Task: estimate the DFT-PBEsol result for KYO<sub>2</sub> (R-3m, #166).
Answer: highest zone-centre vibration of the computed cell 496.9 cm⁻¹

Q: What does PET-OMat-S (machine-learned potential) give for beta-SiC?
A: The highest zone-centre vibration of the computed cell is 800.1 cm⁻¹ and the energy of mixing from Si and C in the Fd-3m structure is -267.2 meV/atom.

Task: estimate the DFT-PBEsol result for ilmenite-type MgSnO<sub>3</sub>.
Answer: highest zone-centre vibration of the computed cell 614.4 cm⁻¹

Q: What does DFT (r2SCAN) give for LaBi3 (Pm-3m)?
A: The highest zone-centre vibration of the computed cell is 93.67 cm⁻¹.

Q: What does DFT (r2SCAN) give for KAlTe<sub>2</sub> (I4/mcm, #140)?
A: The highest zone-centre vibration of the computed cell is 343.4 cm⁻¹.

Q: What does DFT-PBEsol give for Pb<sub>2</sub>TeS (P4/mmm, #123)?
A: The highest zone-centre vibration of the computed cell is 109.8 cm⁻¹.

Task: estimate the DFT-PBE result for In4SbAsP2 (P-42m).
Answer: highest zone-centre vibration of the computed cell 277.6 cm⁻¹ and energy of mixing from In4Sb3As and In4AsP3 in the P-43m structure 27.97 meV/atom

Q: What does SevenNet-0 (machine-learned potential) give for Sn<sub>4</sub>Se<sub>3</sub>S (Pm-3m, #221)?
A: The highest zone-centre vibration of the computed cell is 62.97 cm⁻¹.

Task: estimate the DFT-PBEsol result for cubic K2SiF6 (Fm-3m).
Answer: highest zone-centre vibration of the computed cell 726.8 cm⁻¹

Task: estimate the PET-OMAD-S (machine-learned potential) result for CsK<sub>3</sub>Na<sub>4</sub>Se<sub>4</sub> (P-43m, #215).
Answer: highest zone-centre vibration of the computed cell 167.1 cm⁻¹

Task: estimate the DFT-PBE result for In<sub>3</sub>Sb<sub>2</sub>P (I-4m2, #119).
Answer: highest zone-centre vibration of the computed cell 253.9 cm⁻¹

Q: What does SevenNet-0 (machine-learned potential) give for Ge2Sb2Se2Te2S (Cm)?
A: The highest zone-centre vibration of the computed cell is 224.2 cm⁻¹.

Q: What does PET-MAD-S 1.6 (machine-learned potential) give for an ultrathin sheet of Mo<sub>2</sub>WSe<sub>3</sub>Te<sub>3</sub>?
A: The highest zone-centre vibration of the computed cell is 304.6 cm⁻¹.

Task: estimate the PET-OMAD-S (machine-learned potential) result for InBN<sub>2</sub> (P-4m2, #115).
Answer: highest zone-centre vibration of the computed cell 890.2 cm⁻¹

Q: What does DFT-PBEsol give for anatase HfO<sub>2</sub>?
A: The highest zone-centre vibration of the computed cell is 807.1 cm⁻¹.

Task: estimate the DFT-PBE result for γ-Si3N4 (Fd-3m).
Answer: highest zone-centre vibration of the computed cell 936.1 cm⁻¹

Task: estimate the MACE-MPA-0 (machine-learned potential) result for AlAs.
Answer: highest zone-centre vibration of the computed cell 329.9 cm⁻¹

Task: estimate the DFT-PBEsol result for SnHfSiO6 (P2).
Answer: highest zone-centre vibration of the computed cell 1038 cm⁻¹

Task: estimate the MACE-MPA-0 (machine-learned potential) result for SrPbHfTiO<sub>6</sub> (Pmmm, #47).
Answer: highest zone-centre vibration of the computed cell 772.2 cm⁻¹

Q: What does SevenNet-0 (machine-learned potential) give for Al<sub>4</sub>ZrTiO<sub>10</sub> (Amm2, #38)?
A: The highest zone-centre vibration of the computed cell is 837.1 cm⁻¹.

Q: What does PET-OMat-S (machine-learned potential) give for AgAu (P6<sub>3</sub>/mmc, #194)?
A: The highest zone-centre vibration of the computed cell is 152.6 cm⁻¹ and the energy of mixing from Au and Ag in the P63/mmc structure is -49.23 meV/atom.

Q: What does DFT (LDA) give for Sc2Ti2O7 (C2/m)?
A: The highest zone-centre vibration of the computed cell is 892.9 cm⁻¹.

Q: What does DFT-PBE give for an ultrathin sheet of Ga<sub>6</sub>Te<sub>3</sub>Se<sub>2</sub>S?
A: The highest zone-centre vibration of the computed cell is 285.0 cm⁻¹.

Task: estimate the DFT-PBEsol result for cubic vacancy-ordered double perovskite Rb<sub>2</sub>SnI<sub>6</sub>.
Answer: highest zone-centre vibration of the computed cell 161.1 cm⁻¹

Task: estimate the DFT (LDA) result for zinc-blende GaAs (F-43m).
Answer: highest zone-centre vibration of the computed cell 271.6 cm⁻¹

Q: What does revPBE give for Hg<sub>2</sub>SeS (P-4m2, #115)?
A: The highest zone-centre vibration of the computed cell is 242.5 cm⁻¹ and the energy of mixing from HgS and HgSe in the F-43m structure is 4.926 meV/atom.

Task: estimate the PET-MAD-S 1.6 (machine-learned potential) result for Pb<sub>2</sub>BiSbS<sub>6</sub> (C2/m, #12).
Answer: highest zone-centre vibration of the computed cell 312.2 cm⁻¹

Task: estimate the DFT (r2SCAN) result for InAlPSb (Pm).
Answer: highest zone-centre vibration of the computed cell 373.9 cm⁻¹

Q: What does Stillinger-Weber (force field) give for Cd<sub>4</sub>SeS<sub>3</sub> (P-43m, #215)?
A: The highest zone-centre vibration of the computed cell is 372.9 cm⁻¹ and the energy of mixing from CdS and CdSe in the F-43m structure is 4.061 meV/atom.

Task: estimate the DFT-PBEsol result for CsRbSnI<sub>2</sub>Br<sub>4</sub> (I-4m2, #119).
Answer: highest zone-centre vibration of the computed cell 201.2 cm⁻¹ and energy of mixing from CsRbSnI6 and CsRbSnBr6 in the F-43m structure 6.709 meV/atom

Task: estimate the PET-MAD-S 1.6 (machine-learned potential) result for Na<sub>8</sub>Tl<sub>2</sub>Cl<sub>7</sub>FBr<sub>2</sub> (Pm, #6).
Answer: highest zone-centre vibration of the computed cell 255.3 cm⁻¹ and energy of mixing from Na4TlCl4Br and Na4TlF4Br in the R-3m structure 8.539 meV/atom

Task: estimate the DFT-PBE result for CaMgF<sub>4</sub> (P4/mmm, #123).
Answer: highest zone-centre vibration of the computed cell 435.6 cm⁻¹